Computed values

PBEsol on rescaled r2SCAN geometries gives the Zn-H pair (Zn on Cu's site and interstitial H) in Cu in Fm-3m (108-site supercell) (remark: not checked against measurements) a binding energy of the lowest-energy configuration found (positive = attractive) of 0.006 eV. r2SCAN meta-GGA gives the Ti_Mo–P_Mo defect pair in Mo in Im-3m (108-site supercell, pair separation 3.03 Å, lattice-site separation 3.15 Å, 4 common host neighbors) (remark: this method missed its lab check on indium's pairs in Cu and Ag) a binding energy (positive for attraction) of 0.016 eV. rev-vdW-DF2 on r2SCAN+rVV10 geometries predicts that single Y atom on free-standing ML 1T-PtS2 with a top-bottom S vacancy pair at the shortest possible separation (remark: the same calculation in r2SCAN+rVV10 missed its lab check; the empty opening is metastable; a lower state that displaces an atom of the sheet isn't counted) has an E_bind at the most favourable binding site, free-atom reference, positive when bound of 7.14 eV and a most favourable site energy, adatom on the perfect sheet taken as zero of -2.63 eV. rev-vdW-DF2 on r2SCAN+rVV10 geometries gives one Ca atom on free-standing monolayer 1H-WSe2 with two neighbouring empty Se columns (remark: the same calculation in r2SCAN+rVV10 missed its lab check) an E_bind at the most favourable binding site, free-atom reference, positive when bound of 3.33 eV and a most favourable site energy, adatom on the perfect sheet taken as zero of -2.69 eV. HSE06+rVV10 on r2SCAN+rVV10 geometries gives one Sc atom on a free-standing 1H-MoTe2 sheet with an isolated Mo vacancy (remark: the same calculation in r2SCAN+rVV10 missed its lab check) an E_bind at the most favourable binding site, free-atom reference, positive when bound of 8.89 eV, a saddle-point energy for permeation relative to the free atom of -4.34 eV, a most favourable site energy, adatom on the perfect sheet taken as zero of -7.32 eV and an ETS for penetration vs. adatom on the pristine sheet of -2.77 eV. RPBE on r2SCAN+rVV10 geometries predicts that one Sn atom on a free-standing 1H-MoTe2 sheet with an isolated Mo vacancy (remark: the same calculation in r2SCAN+rVV10 missed its lab check) has an E_bind at the most favourable binding site, free-atom reference, positive when bound of 3.20 eV, a saddle-point energy for permeation relative to the free atom of -1.44 eV, a most favourable site energy, adatom on the perfect sheet taken as zero of -2.50 eV and an ETS for penetration vs. adatom on the pristine sheet of -0.74 eV. PBEsol on rescaled r2SCAN geometries gives the Cu_Co-C_i pair in Co in Fm-3m (3.95 Å pair in a 108-site cell, 1 host atom common to both first shells, C–Co coordination number 6) (remark: not checked against measurements) a binding energy (positive for attraction) of -0.019 eV. RPBE on r2SCAN+rVV10 geometries predicts that single Mo atom on freestanding pristine monolayer 1T-SnS2 (remark: the same calculation in r2SCAN+rVV10 missed its lab check; a lower state that displaces an atom of the sheet isn't counted) has an E_bind at the most favourable binding site, free-atom reference, positive when bound of 4.63 eV. r2SCAN meta-GGA predicts that the In_Ag–Ni_Ag defect pair in Ag in Fm-3m (108-site supercell, pair separation 2.76 Å, lattice-site separation 2.90 Å, 4 common host neighbors) (remark: this method missed its lab check on indium's pairs in Cu and Ag) has a binding energy (positive for attraction) of 0.107 eV. RPBE on rescaled r2SCAN geometries gives the Si_Ru–Si_Ru defect pair in Ru in P63/mmc (96-atom host supercell) (remark: the same calculation in r2SCAN missed its lab check on indium's pairs in Cu and Ag; the interaction reaches far, so further shells and periodic images may matter) a binding energy of the lowest-energy configuration found (positive = attractive) of 0.079 eV. rev-vdW-DF2 on r2SCAN+rVV10 geometries predicts that single Ca atom on free-standing ML 1T-HfS2 with a top-bottom S vacancy pair at the shortest possible separation (remark: the same calculation in r2SCAN+rVV10 missed its lab check) has an E_bind at the most favourable binding site, free-atom reference, positive when bound of 2.94 eV, a saddle-point energy for permeation relative to the free atom of -1.14 eV, a most favourable site energy, adatom on the perfect sheet taken as zero of 0.52 eV and an ETS for penetration vs. adatom on the pristine sheet of 2.32 eV. r2SCAN meta-GGA predicts that the C_Ni–O_Ni defect pair, with both C and O off-center, in NiSi in Pnma (MnP-type lattice, 96-site supercell, 3.21 Å apart on sites 3.34 Å apart, with 1 host neighbour(s) in common, C next to 4 Si and 1 Ni, O next to 3 Si) (remark: not checked against measurements; may include binding to the vacancies beside the guests; the interaction reaches far, so further shells and periodic images may matter) has a binding energy (positive for attraction) of -0.224 eV. rev-vdW-DF2 on r2SCAN+rVV10 geometries predicts that one Zr adatom on free-standing monolayer 1T-PtSe2 with one Pt vacancy (remark: the same calculation in r2SCAN+rVV10 missed its lab check; may not be converged; the atom pulls one of the sheet's from its place; a much deeper state that heals the lattice may be missing) has an E_bind at the most favourable binding site, free-atom reference, positive when bound of 11.82 eV and a most favourable site energy, adatom on the perfect sheet taken as zero of -7.76 eV. RPBE on rescaled r2SCAN geometries gives the F-O complex (off-center substitutional F at the Ru site, interstitial O) in Al1 Ru1 in Pm-3m, #221 (CsCl type structure, 108-site supercell, 4.54 Å apart, sharing no host neighbours, F beside 2 Al, O beside 2 Al and 4 Ru) (remark: not checked against measurements; may include binding to the vacancy beside F; may not be converged with the k-mesh) a binding energy (positive for attraction) of 0.012 eV. r2SCAN+rVV10 on rev-vdW-DF2 geometries predicts that Cs adatom on a free-standing 1H-NbS2 monolayer with a V_S2 column vacancy (top and bottom S of the same column missing) (remark: this method missed its lab check; noisy, as this method makes the sheet falsely magnetic; a lower state that displaces an atom of the sheet isn't counted) has an E_bind at the most favourable binding site, free-atom reference, positive when bound of 3.85 eV and a most favourable site energy, adatom on the perfect sheet taken as zero of 0.02 eV. RPBE on r2SCAN+rVV10 geometries gives single Ga atom on suspended 1H-MoS2 monolayer with three S-column vacancies surrounding a single ring (remark: the same calculation in r2SCAN+rVV10 missed its lab check) an E_bind at the most favourable binding site, free-atom reference, positive when bound of 2.63 eV, a saddle-point energy for permeation relative to the free atom of -1.44 eV, a most favourable site energy, adatom on the perfect sheet taken as zero of -1.87 eV and an ETS for penetration vs. adatom on the pristine sheet of -0.69 eV. rev-vdW-DF2 on r2SCAN+rVV10 geometries predicts that one In adatom on 6% biaxially tensile-strained free-standing monolayer 1H-MoS2 with two S vacancies, one on each face, as near as they can be (remark: the same calculation in r2SCAN+rVV10 missed its lab check) has an E_bind at the most favourable binding site, free-atom reference, positive when bound of 2.64 eV and a most favourable site energy, adatom on the perfect sheet taken as zero of -0.54 eV. RPBE on r2SCAN+rVV10 geometries predicts that single Nb atom on free-standing ML 1T-ZrS2 with a top-bottom S vacancy pair at the shortest possible separation (remark: the same calculation in r2SCAN+rVV10 missed its lab check; includes a lasting relaxation of the sheet; the empty opening is metastable) has an E_bind at the most favourable binding site, free-atom reference, positive when bound of 5.11 eV, a saddle-point energy for permeation relative to the free atom of -3.31 eV, a most favourable site energy, adatom on the perfect sheet taken as zero of -0.19 eV and an ETS for penetration vs. adatom on the pristine sheet of 1.60 eV. PBEsol on rescaled r2SCAN geometries predicts that the Ti_Ir-H_i pair in Ir in Fm-3m (4.30 Å pair in a 108-site cell, 1 host atom common to both first shells, H–Ir coordination number 6) (remark: not checked against measurements) has a binding energy (positive for attraction) of 0.035 eV. PBEsol on rescaled r2SCAN geometries predicts that the Cu-Cu pair (Cu on Al's site) in Al in Fm-3m (108-site supercell) (remark: the same calculation in r2SCAN missed its lab check on indium's pairs in Cu and Ag; may not be converged with the k-mesh) has a binding energy of the lowest-energy configuration found (positive = attractive) of 0.048 eV. PBEsol on rescaled r2SCAN geometries predicts that the Mn-N pair (Mn on Cu's site and interstitial N) in CuAl2 in I4/mcm (θ phase structure, 96-site supercell, 3.87 Å apart, sharing 1 host neighbour, N beside 4 Al) (remark: not checked against measurements; the functionals find different magnetic states; may not be converged with the k-mesh) has a binding energy (positive for attraction) of 0.055 eV. RPBE on r2SCAN+rVV10 geometries predicts that single Mg atom on unsupported 1H-phase MoTe2 monolayer with one substitutional O at an upper-face Te site (remark: the same calculation in r2SCAN+rVV10 missed its lab check) has an E_bind at the most favourable binding site, free-atom reference, positive when bound of 0.69 eV, a saddle-point energy for permeation relative to the free atom of 2.19 eV, a most favourable site energy, adatom on the perfect sheet taken as zero of -0.68 eV and an ETS for penetration vs. adatom on the pristine sheet of 2.20 eV. RPBE on r2SCAN+rVV10 geometries gives Ta/1H-MoSe2 free-standing monolayer with a four-Se vacancy cluster made of two adjacent empty columns (one Ta atom) (remark: the same calculation in r2SCAN+rVV10 missed its lab check; at its deepest site the atom has taken the place of one Mo, which it pushed off) an E_bind at the most favourable binding site, free-atom reference, positive when bound of 6.64 eV and a most favourable site energy, adatom on the perfect sheet taken as zero of -4.93 eV. rev-vdW-DF2 on r2SCAN+rVV10 geometries gives one Nb atom on free-standing monolayer 1H-MoS2 with O in place of both S atoms of one column (remark: the same calculation in r2SCAN+rVV10 missed its lab check; a lower state that displaces an atom of the sheet isn't counted) an E_bind at the most favourable binding site, free-atom reference, positive when bound of 3.76 eV and a most favourable site energy, adatom on the perfect sheet taken as zero of -0.79 eV.